Simulation summary

## Sc2SeTe2 in R-3m
LDA results
remark: doubtful: it includes the strain energy of another functional's geometry
formation energy: -1.36 eV/atom

## ordered BiSbSe0.5Te2.5, sheet
SCAN results
calculated largest gap near EF: 0.741 eV
calculated occupied-unoccupied gap: 0.741 eV

## CdZn5TeS2Se3 in Cm
PET-OMAD-S (machine-learned potential) results
arithmetic mean of the Voigt and Reuss shear moduli: 25.74 GPa
isotropic Young's modulus in the Voigt–Reuss–Hill (VRH) scheme: 67.66 GPa
highest phonon frequency at q = 0 for the cell used in the calculation: 305.7 cm-1
ΔE_mix vs. Cm CdZn5S3Se3 and Cm CdZn5Te3Se3: 12.92 meV/atom
Poisson's ratio from the Hill-averaged bulk and shear moduli: 0.314
longitudinal wave speed cL in a polycrystal: 4.270 km/s

## β-silicon nitride, selenium-on-nitrogen substitution (Se_N) (site 2 of 2), substituted fraction x = 1/16
PBE+D3(BJ) results
calculated largest gap near EF: 1.736 eV
calculated occupied-unoccupied gap: 0.000 eV
experiment: undoped Si3N4 (amorphous): band gap = 4.8 eV (photoelectron spectroscopy)

## PdNb2S6 in C2/m
rev-vdW-DF2 results
average volume per atom: 19.3 Å³ per atom

## MnNi2Cl6 in C2/m, sheet, 1L
vdW-DF-cx results
maximum local spin moment: 4.583 μB

## smithsonite (zinc carbonate), neutral native carbon interstitial (C_i), supercell size: 40 atoms, reference: pure elements
PBEsol+D3(BJ) results
remark: doubtful: it includes the strain energy of another functional's geometry
ΔEf: 4.86 eV

## LaVN2F2(110) in Imma, d_slab = 5.3 Å
PBEsol results
calculated lowest direct bandgap: 1.699 eV

## L10 PtZn(110), d_slab = 10.2 Å
PBE results
E_vac − EF: 4.66 eV

## MnP-type nickel monosilicide
PBEsol results
mean density of states in a window of roughly ±0.2 eV centred on EF: 0.257 states/eV per atom

## Ba2CaB2O6 in C2/m
MACE-MPA-0 (machine-learned potential) results
formation energy: -2.99 eV/atom

## MgAl(001) in P2/m, d_slab = 22.7 Å
PBE results
E_vac − EF: 3.35 eV